Task: estimate the r2SCAN+rVV10 result for the band of the rock of PH2 bonded to Si (one mode per cell) at the reacting site after the step PH3(g) → PH2* + H* (at the two atoms of one dimer (bare Si and bare C)) on bare Si(001)-2×1 (cell area 2.4 nm²) (remark: not checked against measurements; this method's intensities are noisy on Si and Ge, and weak ones by twofold or more; the product may have lower forms).
Answer: infrared intensity I$_⊥$ (per cell, field perpendicular to the surface plane) 0.3 km/mol

Q: What does PBEsol give for the band of the antisymmetric Hf-Cl stretch of Cl bonded to Hf (the higher in wavenumber of 2 such; one mode per cell) at the reacting site after the step Hf-O-H* + HfCl4 → Hf-O-HfCl3* + HCl (earlier: HfCl4 binds at O-H and loses Cl as HCl, then H2O replaces the grafted group's Cl with OH, releasing HCl (three times)) on (101)-oriented alpha-cristobalite SiO$_2$ with 4.9 Q3 Si-OH surface sites per nm² (cell area 1.6 nm²) (remark: not checked against measurements; the product may have lower forms; less sure, as it couples to atoms that were held)?
A: The infrared intensity I$_⊥$ (per cell, field perpendicular to the surface plane) is 40 km/mol.

Task: estimate the PBEsol result for the band of the N-H stretch of hydrogen-bonded NH2 bonded to two Si (the higher in wavenumber of 2 such; one mode per cell) at the reacting site after the step N-H* + MoCl5 → N-MoCl4* + HCl on β-Si3N4(0001) with 6.0 NH2 and 6.0 NH per nm² (1.5 nm² cell) (remark: not checked against measurements; the product may have lower forms).
Answer: infrared intensity I$_⊥$ (per cell, field perpendicular to the surface plane) 120 km/mol

Q: What does r2SCAN+rVV10 give for the band of the antisymmetric Hf-O stretch of O bonded to three Hf (mixed with the skeletal bend at Hf bonded to Cl and six O; one mode per cell) at the reacting site before the step O-H* + O-HfCl3* → (O)2HfCl2* + HCl (earlier: HfCl4 binds at O-H and loses Cl as HCl) on hydroxylated m-HfO$_2$($\bar{1}$11) (2.3 terminal OH and 2.3 μ-OH per nm²) (cell area 1.3 nm²) (remark: not checked against measurements)?
A: The infrared intensity I$_⊥$ (per cell, field perpendicular to the surface plane) is 85 km/mol.

Task: estimate the r2SCAN+rVV10 result for the band of the bend of NH bonded to three Ti (the 2nd highest in wavenumber of 3 such; 10 modes per cell) on TiN(111), with a full layer of NH in the places of the next N (0.9 nm² cell) (remark: not checked against measurements; an idealized termination; less sure, as it couples to atoms that were held).
Answer: infrared intensity I$_⊥$ (per cell, field perpendicular to the surface plane) 0.0 km/mol

Q: What does PBEsol give for the band of the symmetric N-C stretch of CH3 bonded to N (mixed with the rock of CH3 bonded to N; 3 modes per cell) at the reacting site after the step Si-H* + Hf(NMe2)4 → Si-Hf(NMe2)3* + HNMe2 on H-terminated Si$_{0.5}$Ge$_{0.5}$(100)-(2×1) (one H per dimer atom) (cell area 1.2 nm²) (remark: not checked against measurements; one random arrangement of the alloy; the product may have lower forms; rough, from few k-points)?
A: The IR band intensity per simulation cell (sum over both field directions parallel to the surface) is 350 km/mol.

Task: estimate the PBEsol result for the band of the symmetric Mo-F stretch of F bonded to Mo (mixed with the Al-O stretch of OH bonded to two Al; bend of OH bonded to two Al; one mode per cell) at the reacting site after the step O-H* + MoF6 → O-MoF5* + HF on hydroxylated α-Al$_2$O$_3$(0001) surface with 15.3 bridging OH groups per nm² (cell area 1.4 nm²) (remark: not checked against measurements; the product may have lower forms; rough, from few k-points).
Answer: IR band intensity per simulation cell (sum over both field directions parallel to the surface) 23 km/mol